Calculated properties

| crystal | space group | system | theory | remark | net magnetization [μB per atom] |
|---|---|---|---|---|---|
| Co$_{3}$V (0001) surface | R$\bar{3}$m | 8.0-Å-thick slab | r2SCAN | doubtful | 0.58 |
| Mn5Co2 | C2/c | (100) surface, 10.7 Å film | PBEsol | doubtful | 0.15 |
| Au$_{4}$CoRu$_{4}$ | I4/mmm | - | HSEsol | - | 0.77 |
| CrCs$_{3}$F$_{6}$ | Fm$\bar{3}$m | - | LDA+U | - | 0.30 |
| FeLa$_{2}$Ge$_{4}$ (110) surface | Amm2 | 7.6-Å-thick slab | HSE06 | - | 0.38 |
| FeMn$_{3}$B$_{3}$C | Pm | - | LDA | - | 0.82 |
| MnCr3Co4Ge4 | C2/m | - | r2SCAN | - | 1.23 |
| CrBr$_{2}$ (001) surface | P4$_{2}$/mnm | 7.5-Å-thick slab | r2SCAN | - | 1.33 |
| U2SbN2 | P-3m1 | (11-20) surface, 5.7 Å film | LDA | - | 0.51 |
| Mn$_{2}$WSi (110) surface | Fm$\bar{3}$m | 6.1-Å-thick slab | r2SCAN | - | 0.68 |
| FeMn (11$\bar{2}$0) surface | R$\bar{3}$m | 6.1-Å-thick slab | PBEsol | doubtful: the cells may be in different spin or electronic states, so their differences needn't come from the stated change | 0.90 |
| BiRhBaO$_{6}$ (11$\bar{2}$0) surface | P312 | 8.1-Å-thick slab | HSE06 | - | 0.07 |
| AlB2-type CrB2 | P6/mmm | - | LDA | - | 0.26 |
| AlNi$_{4}$ (001) surface | Imma | 5.9-Å-thick slab | PBEsol+SOC | - | 0.24 |
| FeNaP (101) surface | P4/nmm | 9.8-Å-thick slab | PBEsol | - | 0.13 |
| FeScSi | - | (100)-oriented slab, slab thickness of about 10 Å, indexed in the ordered cell, Fe atoms nearest the surface replaced with Mn | r2SCAN | doubtful: the cell isn't fully relaxed | 0.73 |